DFT results

| crystal | system | theory | remark | result |
|---|---|---|---|---|
| the aqueous cleavage of the Si-O bond of Si(OH)2-O in the ring Si(OH)2O(SiH2O) (a cluster model of strained SiO2) by two HF | 3 further explicit waters, etchant at 1 mol/L, its parts already together, associative path | ωB97M-V/C-PCM//B3LYP-D4 | this method missed its lab check; the change with temperature is unreliable | per-bond log10 TST rate (rate in s⁻¹) for 1 M preassociated etchant at T = 80 °C 5.3 |
| Ge(110)-H surface | reaction GeCl4(g) + H* → GeCl3* + HCl(g) (exchange with a surface group; the two bonds swap partners) at a surface Ge atom, 1.36 nm² cell | transition-state theory on RPBE//r²SCAN+rVV10 | not checked against measurements | log10 r (r in s⁻¹ per free site), from the gas phase at 1 Torr and 300 °C -20.2; log10 r (r in s⁻¹ per free site), from the gas phase at 1 Torr and 400 °C -16.7; log10 r (r in s⁻¹ per free site), from the gas phase at 1 Torr and 500 °C -14.1 |